Zn8S7Se (Pm) (+3% uniaxial strain along [010]) was studied in HSE06@PBE, where its calculated electronic band gap equals 2.85 eV.
Within LDA, ordered Hf0.5Zr0.5SiO4 (No. 119) is found to have a calculated electronic band gap of 4.58 eV.
chalcopyrite AgAlSe2 (I-42d) was studied in PBE+D3(BJ), where its calculated electronic band gap equals 1.10 eV. In the lab, it shows a band gap of 2.55 eV (chalcopyrite).
Within GW (G0W0 from PBE), Al4Se3S (P3m1) is found to have a calculated electronic band gap of 2.03 eV.
magnesium sulphide (No. 186) ((0001) biaxial strain, ε = +2.4%) was studied in WC, where its calculated electronic band gap equals 3.12 eV.
ordered Ba0.5Sr0.5ZrO3 (No. 38) was studied in HSE, where its calculated electronic band gap equals 4.83 eV.
Within GGA-PBEsol, LaN3O6 (No. 160) ((0001) biaxial strain, ε = -1.2%) is found to have a calculated electronic band gap of 2.19 eV.
TiSiO4 (Cmmm) was studied in HSE, where its calculated electronic band gap equals 2.73 eV.
Within HSE06@PBE, InGa5N6 (No. 146) is found to have a calculated electronic band gap of 2.33 eV.
Cs2ZrBr3I3 (No. 160) was studied in HSE06@PBE, where its calculated electronic band gap equals 3.26 eV.
In2GeSiO7 (No. 8) was studied in MS2, where its calculated electronic band gap equals 2.83 eV.
Within rev-vdW-DF2, ordered Sn0.125Ge0.875Se (No. 8) (+1% axial strain in the [100] direction) is found to have a calculated electronic band gap of 0.72 eV.
Within PBE+D3(BJ), ordered Mg0.25Cd0.25Zn0.5Te (No. 115) is found to have a calculated electronic band gap of 1.25 eV.
LiHS (Ama2) (+4.5% shear strain between [001] and [010]) was studied in HSE, where its calculated electronic band gap equals 4.63 eV.
Within AM05, Re3MoS5Se3 (No. 6) is found to have a calculated electronic band gap of 0.00 eV.
Cd4P2Se (No. 187) (in the Cd4As2Se lattice) was studied in LDA, where its calculated electronic band gap equals 0.00 eV.